Simulation summary

NbPd3(112) covered by TaIr3(111), coincidence cell 2 / r²SCAN+rVV10 / work of separation W_sep 5.22 J m⁻² / shortest interfacial contact distance 2.66 angstrom / work function difference (TaIr3 minus NbPd3) 0.440 eV
InSe(0001) (P6_3/mmc) covered by hexagonal MoS2(0001) / r²SCAN+rVV10 / work of separation W_sep 0.262 J m⁻² / shortest interfacial contact distance 3.45 angstrom / interfacial dipole energy -0.00189 eV
Fm-3m CaF2(110) on Pnma NdGaO3(001), fit 2 / r²SCAN+rVV10 / work of separation W_sep 1.43 J m⁻² / shortest interfacial contact distance 2.25 angstrom / interfacial dipole energy -2.43 eV
ZrS3(001) covered by CdF2(110) / r²SCAN+rVV10 / work of separation W_sep 0.496 J m⁻² / shortest interfacial contact distance 2.82 angstrom / interfacial dipole energy 0.685 eV
P4/nmm LaOCl(001) on F-43m GaAs(110), fit 2 / r²SCAN+rVV10 / work of separation W_sep 0.182 J m⁻² / shortest interfacial contact distance 3.44 angstrom / interfacial dipole energy 0.0663 eV
tetragonal GeO2(100) covered by V3B2(100), coincidence cell 3 / r²SCAN+rVV10 (remark: this method failed a lab check: work of separation) / work of separation W_sep 4.05 J m⁻²
P42/mnm ZnF2(100) on F-43m BeTe(110) / r²SCAN+rVV10 / work of separation W_sep 1.17 J m⁻² / shortest interfacial contact distance 1.51 angstrom / interfacial dipole energy -0.0974 eV
YNbO4(010) covered by Ag(110) / r²SCAN+rVV10 (remark: this method failed a lab check: work of separation) / work of separation W_sep 0.555 J m⁻²